First-principles data

compound, space group, case, functional, remark, surface energy [J/m2]
Y2AlSi2, Immm, "(100) surface, 4.1 Å film", GGA-PBEsol, -, 1.46
ilmenite zinc metastannate, -, "(0001) slab, 18.7 Å film", rigid-ion Morse (force field), -, 0.87
B1 sodium hydride, -, "(001) slab, 16.8 Å film", GGA-PBEsol, -, 0.23
Ba1 Sr4, R-3m, "(10-11) slab, 10.9 Å film", PET-MAD-S 1.6 (machine-learned potential), -, 0.41
C2 Ge1 Pb3, P3m1, "(11-20) slab, 4.0 Å film", PET-OMat-S (machine-learned potential), -, 0.51
TiNbN2, I41/amd, "(001) surface, 4.3 Å film", r2SCAN meta-GGA, -, 1.41
Ge1 Ni1 Ti1, Pnma, "(100) slab, 9.2 Å film", GGA-PBE, -, 2.20
Cd1 N2 Si1, R3m, "(11-20) slab, 6.3 Å film", GGA-PBEsol, -, 0.60
fluorite cadmium fluoride, -, "(111) slab, 19.0 Å film", revPBE+D3(BJ), doubtful: it includes the strain energy of another functional's geometry, 0.52
TiNiSi, F-43m, "(110) surface, 5.9 Å film", r2SCAN meta-GGA, doubtful: it includes the strain energy of another functional's geometry, 2.57
rock salt scandium nitride, -, "(001) slab, 20.1 Å film", GGA-PBEsol, -, 1.35
Co2 Fe1 Mn1, Imm2, "(010) slab, 6.0 Å film", GGA-PBE, doubtful: it includes the strain energy of another functional's geometry, 2.57
beta-strontium disilicide, I41/amd, "(110) slab, 6.2 Å film", PBEsol+D3, doubtful: it includes the strain energy of another functional's geometry, 0.95
Co2 Fe1, P-3m1, "(0001) slab, 6.1 Å film", GGA-PBEsol, -, 2.52
cubic boron nitride, -, "(110) slab, 9.0 Å film", GGA-PBEsol, doubtful: it includes the strain energy of another functional's geometry, 3.13
Ga1 In1 P2, P3m1, "(11-20) slab, 8.0 Å film", PET-MAD-S 1.6+D3(BJ) (machine-learned potential), -, 0.78